Simulation summary

[unimolecular rate theory on ωB97M(2)//PBE0-D3(BJ)] gaseous Al(Me-amd)Cl2, 10 Pa in 100 Pa of N2, Me-amd: N,N'-dimethylacetamidinate (remark: the same calculation in ωB97M-V missed its lab check on main-group rates): log10 of an upper bound on the total one-step unimolecular decomposition rate in s⁻¹ at 100 °C = -22.9, log10 of an upper bound on the total one-step unimolecular decomposition rate in s⁻¹ at 200 °C = -15.1, log10 of an upper bound on the total one-step unimolecular decomposition rate in s⁻¹ at 300 °C = -10.1, log10 of an upper bound on the total one-step unimolecular decomposition rate in s⁻¹ at 400 °C = -6.5, temperature for an upper-limit total one-step unimolecular decomposition rate of 0.01 s⁻¹ = 590 °C
[r2SCAN + SOC] Y5Ru2 (C2/c), r2SCAN structure, axes b < c < a: product of bulk resistivity and electron mean free path ρ0λ (constant λ, conductivity averaged over directions) = 33.7 ×10⁻¹⁶ Ω m²
[transition-state theory on r2SCAN+rVV10] amorphous SiO₂ with 4.1×10¹⁴ OH/cm², reaction O-H* + HfCl4 → O-HfCl3* + HCl at a full inhibitor layer of butanoic acid (bound by nPrCOOH + OH* → C4H7O2* + H2O; 3.4 per nm²), 1.45 nm² surface unit cell, gas-phase pressure of 10 Pa (remark: not checked against measurements; from a constrained structure, not a true saddle; one patch of a glass that a learned potential made; the slab has a lower form; with estimated vibrations): log10 of net reaction events per site per second at 150 °C, disregarding competing reactions = -10.4, log10 of net reaction events per site per second at 250 °C, disregarding competing reactions = -5.9, log10 of net reaction events per site per second at 350 °C, disregarding competing reactions = -3.5
[harmonic transition-state theory on RPBE//rev-vdW-DF2] the reaction CH3OH* → CH2OH* + H* on Mo(110) precovered with 7.1 F per nm², 1.12 nm² cell (remark: the layer rearranges into a higher form than its reference, and a lower one may exist; the barrier may be too high, as the path starts above the reactants' lowest state): log10 kb (s⁻¹ per site, unit coverages) at 300 °C = 7.2
[r²SCAN] InGaZnO₄ with an amorphous structure, Zn atom (neighbours O at 1.99, 2.08, 2.14 and 2.21 Å; H at 1.72 Å; nearest metal In at 3.05 Å; 1.72 Å from the defect) at an O vacancy holding one H (charge -1; as H on metal; the missing O was bonded to 2 Ga and 1 Zn; nearest metals Ga at 1.9 Å, Zn at 2.1 Å, Ga at 2.7 Å, Ga at 3.1 Å and Zn at 3.4 Å) (remark: not checked against measurements; a learned potential made the glass; it may ionize in a larger cell; metals trap two of the electrons, and in HSE06 such forms are almost never as stable as charge +1; without the cell's charged background, about 0.2 eV higher per unit of positive charge; with the core hole its sign may differ): ΔEB(Zn 1s, initial state) with respect to the pristine-film Zn average = 0.25 eV, change in the atom's initial-state Zn 1s binding energy on introducing the defect = 0.67 eV
[ωB97M-V/SMD//B3LYP-D4 with no outer waters] neutral complex [Cr(C₆H₅O₇)(H₂O)₃] in water, octahedral, quartet, ligand bound by 1 alcohol O and 2 carboxyl O, protonated at carboxyl O; ligand, in any protonation state: citrate: Wiberg bond order from Cr to the ligand's alcohol O = 0.56, Cr-O(carboxyl) bond order (Wiberg) = 0.46, min. Cr–O(aqua) Wiberg bond order (WBO) = 0.26, maximum chromium–water bond order (Wiberg) = 0.28
[r2SCAN+rVV10] amorphous HfO₂ with 6.7×10¹⁴ OH/cm², reaction O-H* + MoCl5 → O-MoCl4* + HCl at a full inhibitor layer of bis(dimethylamino)dimethylsilane (bound by SiMe2(NMe2)2 + H* → SiC4H12N* + C2H7N; 1.7 per nm²), supercell area of 1.19 nm² (remark: not checked against measurements; from a constrained structure, not a true saddle; one patch of a glass that a learned potential made): apparent activation energy relative to the separated reactants = -0.55 eV, reaction barrier from the adsorbed state = 0.24 eV, ΔETS = ETS(with inhibitor) − ETS(without inhibitor), best site on each surface = 1.40 eV
[scalar-relativistic PBE0] two-atom system of uncharged Ti and W in free space, lowest state found, E(AB) − E(A) − E(B) (remark: not checked against measurements; lacks spin-orbit coupling, which matters here): V(r = 1.6 Å) = 1.927 eV, V(r = 1.8 Å) = -1.445 eV, V(r = 2 Å) = -2.133 eV
[transition-state theory with Eckart tunneling on PW6B95-D3(BJ)//ωB97X-D3(BJ)] exchange reaction MoF₆(g) + Si₂H₆(g) → MoHF₅(g) + SiH₃SiH₂F(g) (remark: not checked against measurements): base-10 logarithm of the limiting high-pressure rate constant k∞ in cm³ molecule⁻¹ s⁻¹ at 100 °C = -25.4, base-10 logarithm of the limiting high-pressure rate constant k∞ in cm³ molecule⁻¹ s⁻¹ at 200 °C = -23.0, base-10 logarithm of the limiting high-pressure rate constant k∞ in cm³ molecule⁻¹ s⁻¹ at 300 °C = -21.4, base-10 logarithm of the limiting high-pressure rate constant k∞ in cm³ molecule⁻¹ s⁻¹ at 400 °C = -20.2
[HSE] O-deficient site (V_O) with added H close to the a-HfO₂/a-In₃GaZn₂O₈ interface, a-HfO₂ side of interface 1, d = 2.0 Å (remark: one site in one model; a lower structure may be missing; the passivant doesn't stay bonded at the defect; its depth differs with its charge; not checked against measurements): reaction energy of passivation with H₂ as the atomic reservoir, EF at midgap of amorphous In₃GaZn₂O₈ (negative if exothermic) = -1.45 eV
[LAK on r2SCAN geometries] amorphous indium gallium zinc oxide with an atomic ratio of In:Ga:Zn = 1:1:2, Ga atom (bonded to 4 O; 3.05 Å from the defect) at an O vacancy (charge 0; the missing O was bonded to 2 In and 2 Zn; nearest metals Zn at 1.7 Å, In at 2.2 Å, In at 2.6 Å, Zn at 3.0 Å and Ga at 3.1 Å) (remark: such values missed their lab check; a learned potential made the glass): C_Q(⁷¹Ga) = 11.9 MHz
[ωB97M-V//ωB97X-D3(BJ)] gas-phase reaction TaO₂(OH)⁻ → TaO(OH)⁻ + O (remark: not checked against measurements): energy change on dissociation at 0 K = 7.69 eV
[r2SCAN+rVV10] Ca-doped m-Hf₀.₅Zr₀.₅O₂ (P21/c), 3.12 cat% Ca, with 1.56% compensating O vacancies, εxx = εyy = +1% referred to the polar phase's (001) plane, this phase's own lowest-energy orientation, one SQS realization, Zr₁₆Hf₁₅CaO₆₃: mean Ca charge state from Bader partitioning, positive for electron loss = 1.57 e, mean Hf charge state from Bader partitioning, positive for electron loss = 2.72 e, mean Zr charge state from Bader partitioning, positive for electron loss = 2.68 e, mean O charge state from Bader partitioning, positive for electron loss = -1.35 e
[LC-ωPBE-D3(BJ)/SMD//B3LYP-D4] reaction of Si(CH₃)₃–NHSiH₃ (model compound for SiCN) with HF and the H₃O⁺ ion that cleaves the Si–N linkage in water, adduct-free direct pathway, 1 M etchant as a preformed complex, 3 added explicit waters (remark: this method missed its lab check): ΔGRC relative to isolated reactants (T = 25 °C) = -9.1 kJ mol⁻¹, free energy of activation (ΔG‡) measured from the separate reactants for Si-N bond rupture accompanied by Si-F bond formation and hydrogen transfer at 25 °C = 21.7 kJ mol⁻¹, ΔG(separated reactants → product complex) at 25 °C = -60.2 kJ mol⁻¹
[r²SCAN] Σ11 (113)[1-10] symmetric tilt grain boundary in fcc Cu, pulled along its normal at 0 K with the lateral lattice held, 22-site bicrystal 2.5 Å across at its narrowest with boundaries 12 Å apart (remark: not checked against measurements; too small to tell from the scatter between runs): change in the ideal tensile strength from the perfect crystal's (that being pulled the same way in its smallest cell) = -3.2 %
[scalar-relativistic r2SCAN] two-atom system of uncharged Br and Bi in free space, lowest state found, V(r)/(Z_1Z_2e²/4πε_0r) (remark: not checked against measurements; lacks spin-orbit coupling, which matters here): screening function of the repulsive pair potential at 1.8 Å = 0.000347, screening function of the repulsive pair potential at 2 Å = 7.15e-05, screening function of the repulsive pair potential at 2.2 Å = -7.55e-05, screening function of the repulsive pair potential at 2.4 Å = -0.000147
[LAK on r2SCAN geometries] amorphous indium gallium zinc oxide with an atomic ratio of In:Ga:Zn = 5:1:3, Zn atom (neighbours O at 1.90, 1.94, 1.99 and 2.02 Å; nearest metal Zn at 2.95 Å; 2.53 Å from the defect) at interstitial H (charge +1; as a hydroxyl; nearest metals Ga at 2.4 Å, Zn at 2.5 Å, Zn at 2.6 Å, Zn at 3.1 Å and Ga at 3.2 Å) (remark: such values missed their lab check; a learned potential made the glass; includes a lasting rearrangement of the glass; the sign means little, as η is near 1): C_Q (e²qQ/h) of ⁶⁷Zn = -18.8 MHz, asymmetry ηQ of the quadrupole coupling tensor = 0.98
[r2SCAN with HSE06 band edges] boron carbide (B₄C) (Cm), fluorine substitutional on carbon (F_C), site 2a, first coordination shell 4 × B, average site–B distance 1.56 Å (remark: a charge may not be stable; an unsure finite-size correction; the host's gap may be too narrow): ε(3+/+) − Ev = 0.06 eV, Ec − ε(3+/+) = 3.74 eV
[HSE] wurtzite zinc oxide (P6₃mc), cadmium substitutional on zinc (Cd_Zn), electrically neutral: on-site force constant of Cd along the softest direction = 10.8 eV/Å², Cd self-force constant in the principal direction of intermediate stiffness = 11.9 eV/Å², largest eigenvalue of the on-site force-constant matrix of Cd = 11.9 eV/Å²
[DD-r2SCAN] baddeleyite (zirconia), cobalt substitutional on zirconium (Co_Zr), lowest-energy configuration for each charge state (remark: the supercell may bias an open shell's anisotropy; not checked against measurements): rate of change of formation energy with (001) in-plane biaxial tensile strain at charge 0 = 107 meV/%, strain derivative of the defect formation energy under uniaxial tension along [100], charge state 0 = 1 meV/%
[rev-vdW-DF2] clean Si(111)-2×2 with adatoms, band of the antisymmetric Si-H stretch of SiH2 bonded to Cl and Si (one mode per cell) at the reacting site after the step SiH2Cl2(g) → SiH2Cl* + Cl* (at an adatom and the nearest rest atom (bare Si and bare Si)), 1.5 nm² cell (remark: not checked against measurements; the product may have lower forms): per-cell infrared absorption intensity for light polarized normal to the surface = 0.1 km/mol
[B3LYP-D4/C-PCM with no outer waters] aqueous [PbCl(H2O)3]⁺, distorted seesaw, singlet: oxygen–hydrogen bond length for the most positive hydrogen = 0.972 Å, vibrational ZPE = 187.9 kJ mol⁻¹, coordination number of Pb = 4
[DD-PBE0 on HSE06 geometries] α-alumina (R-3c), vacancy-carbon pair (V_Al–C_Al), charge 0, spin 1, about C1 symmetry, nucleus: O with 4 Al at 1.85 to 2.07 Å, 2.45 Å from the atom with the most spin (remark: the ground state is unsure; the sign means little, as η is near 1): e²qQ/h for ¹⁷O = 0.82 MHz
[scalar-relativistic LDA] an isolated pair of neutral Al and Bi atoms, lowest electronic state found, relative to the separate atoms (remark: not checked against measurements): V(r = 0.25 Å) = 10095.5 eV, V(r = 0.3 Å) = 6496.6 eV, V(r = 0.35 Å) = 4396.0 eV, V(r = 0.4 Å) = 3078.3 eV, V(r = 0.45 Å) = 2202.5 eV, V(r = 0.5 Å) = 1606.7 eV